| Crystal | Space group | Case | Theory | Remark | Result |
|---|---|---|---|---|---|
| TiNb5C2N4 | P1 | O substituting for C (next to 6 Nb), 1 in 8 | HSE | - | mean density of states in a window of roughly ±0.4 eV centred on E_F 0.288 states/eV per atom |
| SnPd₅ | Cmme, orthorhombic | - | WC | doubtful: it includes the strain energy of another functional's geometry | ΔE_f -0.35 eV per atom |
| W₂SeTe₃ | P6̄m2, hexagonal | neutral vacancy on the Se sublattice, 48-atom cell, μ_i = μ_i(pure element) | PET-OMat-S (machine-learned potential) | doubtful: it includes the strain energy of another functional's geometry | defect formation energy 3.44 eV |
| Zn₂Pt₂Ba | I4/mmm, tetragonal | (100) face, 8.6 Å slab | r2SCAN+SOC | - | E_surf 0.98 J m-2 |
| AuLaBa₂ | P4mm, tetragonal | (110) face, 13.8 Å slab | HSEsol+SOC | - | computed band gap E_g 0.00 eV |
| monoclinic FeNa₃F₆ | - | Mn substituting for Fe, 1 in every 4 substituted | r2SCAN+rVV10 | - | total spin moment per cell 19 μB; maximum atom-resolved spin moment 4.166 μB |
| Rh₃MnZr₄ | P4/mmm, tetragonal | (110) face, 4.6 Å slab | r2SCAN+rVV10 | - | work function 3.75 eV |
| CuPdSrAsSb | P4/nmm, tetragonal | (100) face, 6.8 Å slab | r²SCAN | doubtful | mean density of states in a window of roughly ±0.2 eV centred on E_F 0.567 states/eV per atom |
| TaHf₂SSe₅ | - | sheet | BEEF-vdW | doubtful | mean density of states in a window of roughly ±0.4 eV centred on E_F 0.398 states/eV per atom |
| HfZnMgO₄ | Cm, monoclinic | - | MACE-MPA-0 (machine-learned potential) | - | volume per atom 13.2 Å^3/atom |
| RaB₂SnO₆ | R3̄, rhombohedral | neutral B self-interstitial, calculated in a cell of 40 atoms | r²SCAN | - | max. displacement of host atoms 0.335 angstrom |
| Sr₈AsP₅ | I4̄, tetragonal | neutral vacancy on the Sr sublattice (site 2 of 2), calculated in a cell of 28 atoms | GGA-PBEsol | - | mean density of states in a window of roughly ±0.4 eV centred on E_F 0.876 states/eV per atom |
| InCdPSe | - | (11-20) film, about 8 Å thick, orientation given in the ordered crystal's axes, with antimony in place of the outermost phosphorus | TASK | - | E_vac − E_VBM 5.29 eV |
| Al₄Co₃Mn | P4/mmm, tetragonal | - | HSE | - | net magnetic moment μ 0.43 μB per atom |
| Zr₃GeSi | C2/m, monoclinic | neutral vacancy on the Zr sublattice (next to 2 Ge and 4 Si), 30-atom cell, μ_i = μ_i(pure element) | SOGGA11 | doubtful: it includes the strain energy of another functional's geometry | defect formation energy 3.34 eV |
| InKGe₂O₆ | C2/c, monoclinic | P substituting for O (site 2 of 3), 1 in every 24 substituted | r²SCAN | - | total spin moment per cell 1 μB; maximum atom-resolved spin moment 0.440 μB |